{"formula": "H-terminated Ge(111) (one H per top Ge atom) with 6.4 H per nm² additionally adsorbed", "case": "removal of one surface atom as GeH2(g), 1.25 nm² slab cell", "xc": "rev-vdW-DF2//r2SCAN+rVV10", "remark": "not checked against measurements; a rebuilt layer, which a real surface needn't reach; an upper bound", "ΔE_removal at the most favorable site found, with any ligands drawn from the surface [eV]": 2.10}
{"formula": "initially bare 4H-SiC(11-20) after adsorption of 14.9 O per nm²", "case": "removal of one surface atom as CO2(g), 1.07 nm² slab cell", "xc": "rev-vdW-DF2//r2SCAN+rVV10", "remark": "not checked against measurements; a lower structure may exist; a rebuilt layer, which a real surface needn't reach; an upper bound", "ΔE_removal at the most favorable site found, with any ligands drawn from the surface [eV]": 3.88}
{"formula": "F-terminated Si(111) (one F per top Si atom) with 1.7 F per nm² additionally adsorbed", "case": "removal of one surface atom as SiF2(g), 1.15 nm² slab cell", "xc": "RPBE//r2SCAN+rVV10", "remark": "not checked against measurements; a rebuilt layer, which a real surface needn't reach; an upper bound", "ΔE_removal at the most favorable site found, with any ligands drawn from the surface [eV]": 1.39}
{"formula": "Cl-covered RuAl(110) at a coverage of 16.0 Cl atoms/nm², starting from the clean surface", "case": "removal of one surface atom as AlCl3(g), 1.00 nm² slab cell", "xc": "r2SCAN+rVV10", "remark": "not checked against measurements; a rebuilt layer, which a real surface needn't reach; an upper bound; r2SCAN+rVV10's magnetism here may be an artefact", "ΔE_removal at the most favorable site found, with any ligands drawn from the surface [eV]": 0.88}
{"formula": "initially bare Si0.5Ge0.5(100)-p(2×2) with buckled dimers after adsorption of 3.3 H per nm²", "case": "removal of one surface atom as SiH4(g), 1.23 nm² slab cell", "xc": "r2SCAN+rVV10", "remark": "not checked against measurements; an upper bound; one random arrangement of the alloy", "ΔE_removal at the most favorable site found, with any ligands drawn from the surface [eV]": 4.74}
{"formula": "H-covered GaAs(110) at a coverage of 4.4 H atoms/nm², starting from the clean surface", "case": "removal of one surface atom as AsH3(g), 1.35 nm² slab cell", "xc": "RPBE//r2SCAN+rVV10", "remark": "not checked against measurements; an upper bound", "ΔE_removal at the most favorable site found, with any ligands drawn from the surface [eV]": 1.38}
{"formula": "initially clean Pd(111) after adsorption of 30.5 F atoms per nm²", "case": "removal of one surface atom as Pd(g), 0.79 nm² slab cell", "xc": "r2SCAN+rVV10", "remark": "not checked against measurements; a rebuilt layer, which a real surface needn't reach; an upper bound; its electronic state is in doubt", "ΔE_removal at the most favorable site found, with any ligands drawn from the surface [eV]": 4.34}
{"formula": "rearranged form of fluorinated α-Al2O3(1-102), with terminal F and bridging F, after adsorbing 3.3 HF per nm²", "case": "removal of one surface atom as AlF3(g), 1.22 nm² slab cell", "xc": "rev-vdW-DF2//r2SCAN+rVV10", "remark": "not checked against measurements; a rebuilt layer, which a real surface needn't reach; an upper bound", "ΔE_removal at the most favorable site found, with any ligands drawn from the surface [eV]": 2.45}
{"formula": "HF-exposed α-quartz SiO2(0001), 9.7 F nm⁻², with 1.4 HF nm⁻² adsorbed", "case": "removal of one surface atom as SiF4(g), 1.44 nm² slab cell", "xc": "RPBE//r2SCAN+rVV10", "remark": "not checked against measurements; a rebuilt layer, which a real surface needn't reach; an upper bound", "ΔE_removal at the most favorable site found, with any ligands drawn from the surface [eV]": 1.14}
{"formula": "initially bare Nb(110), after adsorbing 6.5 F per nm²", "case": "removal of one surface atom as Nb(g), 0.92 nm² cell", "xc": "RPBE//r2SCAN+rVV10", "remark": "not checked against measurements; an upper bound", "ΔE_removal at the most favorable site found, with any ligands drawn from the surface [eV]": 7.35}
{"formula": "GaN(0001), with OH on three in four of the top Ga atoms and H2O on the rest, after adsorbing 5.7 HF per nm²", "case": "removal of one surface atom as GaF3(g), 1.05 nm² cell", "xc": "r2SCAN+rVV10", "remark": "not checked against measurements; a rebuilt layer, which a real surface needn't reach; an upper bound; the polar slab has an unscreened field; the starting surface has a lower form", "ΔE_removal at the most favorable site found, with any ligands drawn from the surface [eV]": 3.56}
{"formula": "F-covered InP(110) at a coverage of 2.7 F atoms/nm², starting from the clean surface", "case": "removal of one surface atom as InF(g), 1.47 nm² slab cell", "xc": "rev-vdW-DF2//r2SCAN+rVV10", "remark": "not checked against measurements; a rebuilt layer, which a real surface needn't reach; an upper bound", "ΔE_removal at the most favorable site found, with any ligands drawn from the surface [eV]": 2.15}